Simulation summary

r2SCAN+rVV10 gives Pmmn CuTe(001) on an I4/mmm Bi2O2Se(103) substrate, fit 2 (remark: this method failed a lab check: work of separation) a separation work of 0.350 J m⁻².
r2SCAN+rVV10 gives R-3m CdCN2(01-12) on a Pnnm FeP2(010) substrate a separation work of 0.717 J m⁻², a shortest distance across the interface of 1.71 angstrom and a dipole-induced potential shift at the interface of -1.92 eV.
r2SCAN+rVV10 gives Fm-3m LiCl(100) on I4mm BaSrTi2O6(110) [perovskite (100)] a separation work of 0.578 J m⁻², a shortest distance across the interface of 1.93 angstrom and a dipole-induced potential shift at the interface of 0.114 eV.
r2SCAN+rVV10 gives Pnnm NiSb2(010) on a Fm-3m PtIn2(110) substrate a separation work of 1.35 J m⁻², a shortest distance across the interface of 2.64 angstrom and a work function of NiSb2 minus that of PtIn2 of 0.414 eV.
r2SCAN+rVV10 predicts that P4/nmm LiOH(001) on a Pm-3m SrTiO3(100) substrate has a separation work of 0.717 J m⁻², a shortest distance across the interface of 1.55 angstrom and a dipole-induced potential shift at the interface of -0.465 eV.
r2SCAN+rVV10 predicts that F-43m InSb(100) on Fm-3m LiH(100) has a separation work of 0.391 J m⁻², a shortest distance across the interface of 2.06 angstrom and a dipole-induced potential shift at the interface of 1.22 eV.
r2SCAN+rVV10 predicts that Pm-3m NiAl(111) on Fm-3m LaH2(111) has a separation work of 3.19 J m⁻², a shortest distance across the interface of 1.58 angstrom and a work function of NiAl minus that of LaH2 of 1.86 eV.
r2SCAN+rVV10 gives Mo(110) on top of MoC(10−11) an ideal work of separation (W_sep) of 4.62 J m⁻², a work of adhesion (limited to the metal's work of cohesion) of 4.62 J m⁻², a wetting angle θ of 68.2 deg and an interfacial separation of 2.12 angstrom.
r2SCAN+rVV10 predicts that Pnma Sr2Si(001) on a Pna21 CdP2(100) substrate has a separation work of 1.08 J m⁻², a shortest distance across the interface of 2.58 angstrom and a dipole-induced potential shift at the interface of -1.52 eV.
r2SCAN+rVV10 gives Pm-3m NiAl(110) on Fm-3m Co2FeAl(110) a separation work of 4.65 J m⁻², a shortest distance across the interface of 2.42 angstrom and a work function of NiAl minus that of Co2FeAl of -0.00774 eV.
r2SCAN+rVV10 predicts that Pm-3m VIr3(100) on a P4/mmm TiAl(001) substrate has a separation work of 7.21 J m⁻², a shortest distance across the interface of 2.71 angstrom and a work function of VIr3 minus that of TiAl of 0.520 eV.
r2SCAN+rVV10 gives Pm-3m CuAu3(100) on a C2/m Al2O3(100) substrate (remark: this method failed a lab check: work of separation) a separation work of 0.659 J m⁻².